First-principles data

crystal; space group; case; functional; remark; result
OH-terminated bixbyite Y₂O₃(111) with a bridging OH density of 3.1 nm⁻²; -; "surface O atom (bonded to H and 3 Y; 0.6 Å below the adsorbate-free surface's top heavy atom) beside reacted EtSH (split into C2H5S (on Y) and H (on O)), adsorption density 0.52 nm⁻²"; r²SCAN ΔSCF on r²SCAN+rVV10 geometries; "its lab check passed, but had no case like this; other products may be lower"; "core-level O 1s binding energy (from the vacuum level of the adsorbate-free surface, calibrated to one measured line) 535.73 eV; core-level O 1s binding-energy shift (relative to the substrate's own line) 2.83 eV; initial-state part of the O 1s shift (relative to the substrate's own line) 1.55 eV; final-state (screening) part of the O 1s shift (relative to the substrate's own line) 1.28 eV"
bare TiO₂ anatase (101) surface; -; Mg atom (bonded to 2 C, and to 2 O of the surface) of intact adsorbed MgCp2, adsorption density 0.86 nm⁻²; r²SCAN ΔSCF on r²SCAN+rVV10 geometries; "its lab check passed, but had no case like this; partly dissociated, with a bond stretched by over 18%; its calibration, in a metal, may not carry over"; core-level Mg 2p3/2 binding energy (from the vacuum level of the adsorbate-free surface, calibrated to one measured line) 55.72 eV
Ge/Sn co-substituted Pca2₁ ZrO₂ (Ge on 6.25% of cation sites, Sn on 6.25% of cation sites); -; fully relaxed, single Zr₂₈Ge₂Sn₂O₆₄ SQS; hybrid DFT (HSE06); "not checked against measurements; the polar phase is strongly distorted"; theoretical band gap (counting any defect levels) 5.63 eV
monoclinic HfO2; P21/c; Nb on Hf's site next to Si on Hf's site, charge -1, spin 1, about C1 symmetry, nucleus: O with 2 Hf at 2.01 to 2.07 Å and 1 Nb at 2.15 Å, 2.15 Å from the atom with the most spin; r²SCAN on HSE06 geometries; -; "quadrupole coupling eQVzz/h of ¹⁷O -1.53 MHz; net spin on the atom (in its Voronoi cell) 0.071 electrons"
bare TiN(100); -; band of the antisymmetric Ti-N stretch of N bonded to Hf and five Ti (one mode per cell) at the reacting site after the step HfCl4 → HfCl3* + Cl*, 1.2 nm² cell; rev-vdW-DF2; the product may have lower forms; mean length of the stretching bonds 2.218 Å
the gas-phase reaction RuCl3 → RuCl2 + Cl; -; -; a collision-limit estimate on CCSD(T)//PBE0-D3(BJ); "not checked against measurements; spin-orbit coupling is treated only roughly; the program warned about an electronic state"; "log10 of an upper bound on the high-pressure rate constant in s⁻¹ (200 °C) -9.9; log10 of an upper bound on the high-pressure rate constant in s⁻¹ (300 °C) -5.5; log10 of an upper bound on the high-pressure rate constant in s⁻¹ (400 °C) -2.4"
dissociation of adsorbed cyclo[C(CH₃)(SiI)CHCHCHCH] into adsorbed cyclo[C(CH₃)(Si)CHCHCHCH] and adsorbed I on the Si-terminated ZrSi₂(021) slab (axis convention c < a < b); -; -; rev-vdW-DF2; not checked against measurements; reaction energy (each species adsorbed separately) -1.01 eV
one Ga atom filling a single Ti vacancy 3.8 Å beneath the Si/Ti-terminated (0001) facet of Ti₅Si₃; -; -; RPBE on rescaled rev-vdW-DF2 geometries; "the same calculation in rev-vdW-DF2 missed its lab check on pure metals; run without spin, though it may be magnetic"; substitution energy (Ga taken from gaseous GaH3 minus 3/2 H2, Ti returned to solid Ti) 0.42 eV
Si (elemental silicon); Fd3̄m; Pd_Si at the extrinsic Frank partial, Burgers vector 1/3⟨111⟩, line along ⟨110⟩, fault plane (111), core structure: 5/7 ring, with every atom fourfold, one defect per 15.4 Å of line; dielectric-dependent r²SCAN hybrid on r²SCAN geometries; the same calculation in r2SCAN missed its lab check; binding energy to the dislocation (positive if they attract, charge 0) 1.75 eV
AuAl₂ (purple gold); Fm3̄m; copper diffusion via vacancies, Al-site substitutional–vacancy pair, vacancy also on the Al site; optB86b-vdW on r²SCAN geometries; "the same calculation in r2SCAN missed its lab check; an upper bound"; activation energy of diffusion at a fixed vacancy concentration 0.88 eV
δ-ZnCl2(100); -; reaction Zn(PEt3)2* + 2 Cl* → Zn vacancy + ZnCl2(PEt3)2(g) at a top Zn atom (originally bonded to 4 Cl), 1.82 nm² cell; RPBE//r²SCAN+rVV10; not checked against measurements; desorption energy of the etch product -0.56 eV
the aqueous cleavage of the Si-N bond of SiF3-NHSiH3 (a cluster model of silicon nitride) by water; -; 1 further explicit water, in pure water, associative path; ωB97M-V/SMD//B3LYP-D4; "this method missed its lab check; ωB97M-V's Si-N barriers are far below those from measured etch rates"; "Gibbs energy barrier at 25 °C (largest rise from the reactants or any minimum reached first) 56.9 kJ/mol; log10 of the Eyring rate per bond in s⁻¹ (25 °C, in pure water) 2.8"